Calculated properties

- diamond cubic Si, substitutional niobium (NbSi), charge state +1: r2SCAN (remark: such values missed their lab check; one k-point can split like atoms by about 0.3 eV; the frozen core may make Si's shifts 10 to 20% too large) Si 2p binding-energy shift from the defect-free crystal in the initial-state approximation (average of 3 atoms 2.5 Å from the defect center) 0.08 eV, initial-state chemical shift of the silicon 2p binding energy for one atom 2.8 Å from the centre of the defect, referenced to the perfect lattice 0.36 eV, Si 2p binding-energy shift from the defect-free crystal in the initial-state approximation (average of 3 atoms 3.1 Å from the defect center) 0.52 eV, Si 2p binding-energy shift from the defect-free crystal in the initial-state approximation (average of 3 atoms 3.8 Å from the defect center) 0.38 eV, Si 2p binding-energy shift from the defect-free crystal in the initial-state approximation (average of 5 atoms 4.1 Å from the defect center) 0.28 eV, Si 2p binding-energy shift from the defect-free crystal in the initial-state approximation (average of 3 atoms 5.4 Å from the defect center) 0.41 eV